DFT results

formula	space group	system	functional	remark	result
gas-phase reaction AlH2(OiPr) → AlH + iPrOH	-	-	transition-state theory on CCSD(T)//PBE0-D3(BJ)	not checked against measurements	log10 of the HPL rate constant k∞ in s⁻¹ at 200 °C -19.3; log10 of the HPL rate constant k∞ in s⁻¹ at 300 °C -13.5; log10 of the HPL rate constant k∞ in s⁻¹ at 400 °C -9.5
bare Ru(0001)	-	W atom (bonded to 6 C, and to 2 Ru of the surface) of intact adsorbed W(CO)6, coverage 0.99 per nm²	RPBE ΔSCF on r2SCAN+rVV10 geometries	its lab check passed, but had no case like this; its calibration, in a metal, may not carry over; at best metastable, as a reacted form is lower; less sure for a transition metal in a compound	W 4f7/2 binding energy (referenced to the Fermi level, calibrated to one measured line) 31.35 eV
a stack of SiO2 on 4H-SiC(11-20)	-	interface 1	r2SCAN meta-GGA	one small model of the interface; the same calculation in HSE06 missed its lab check	valence band offset (VBM of 4H-SiC less that of amorphous SiO2) 2.00 eV; conduction band offset (CBM of amorphous SiO2 less that of 4H-SiC) 1.76 eV
the gas-phase reaction Ni(acac)2 → Ni(CH3C(O)CHCO)(acac) + CH3	-	acac: acetylacetonate	a collision-limit estimate on ωB97M(2)//PBE0-D3(BJ) with Lindemann falloff	not checked against measurements; a ground state's spin is unsure	log₁₀ k_ub (s⁻¹), upper bound at T = 300 °C and p(N₂) = 100 Pa -10.5
amorphous In-Ga-Zn oxide (In:Ga:Zn = 3:1:2)	-	O atom (bonded to 3 In and 1 Zn; 2.95 Å from the defect) at an O vacancy (charge +2; the missing O was bonded to 2 In and 2 Zn; nearest metals Zn at 1.9 Å, In at 2.2 Å, In at 2.3 Å, Zn at 2.5 Å and In at 3.6 Å)	LAK on r2SCAN geometries	such values missed their lab check; a learned potential made the glass	oxygen-17 quadrupolar coupling C_Q 3.00 MHz
NiZr₂As₂	P6₃/mmc	geometry optimized at the r²SCAN level	r2SCAN + Boltzmann transport with a constant relaxation time	this method missed its lab check on Hall coefficients for a constant mean free path	low-field ordinary Hall constant at 295 K for a field applied along the a direction (positive if hole-like) -37.4 ×10⁻¹⁰ m³/C; normal Hall coefficient at 295 K in a weak magnetic field parallel to c (negative for n-type conduction) -29.5 ×10⁻¹⁰ m³/C; ordinary Hall coefficient R_0 in the weak-field limit at 295 K, averaged over directions (negative for electron-like carriers) -34.7 ×10⁻¹⁰ m³/C
interstitial O₂ molecule in a-GaZnO with Ga:Zn = 2:1	-	charge -1, as a superoxide ion, with O bonded to Zn at 2.06 Å, and O bonded to Zn at 2.15 Å, Zn at 2.29 Å	r2SCAN meta-GGA	a learned potential made the glass	O–O bond length 1.334 Å; highest defect-mode frequency in the harmonic, fixed-host approximation 1151 1/cm; ⟨q_Bader⟩ of those O atoms -0.41 e
one Li atom on free-standing pristine monolayer h-BN, at 4% biaxial tension	-	-	HSE06+rVV10 on r2SCAN+rVV10 geometries	the same calculation in r2SCAN+rVV10 missed its lab check	depth of the deepest binding site below the free-atom energy (positive if bound) 0.15 eV; transition-state energy for penetration relative to the free atom 4.98 eV